Calculated properties

Q: What does PBEsol ΔSCF on r²SCAN geometries give for interstitial Ag in zinc-blende GaAs (F-43m) (charge +1, atom: Ag with 4 Ga at 2.62 Å and 6 As at 2.88 Å, part of the defect) (remark: such values missed their lab check, which had only other elements; one k-point can split like atoms by about 0.3 eV)?
A: The Ag 3d core-level shift with respect to Ag_Ga in the -2 charge state is 2.00 eV.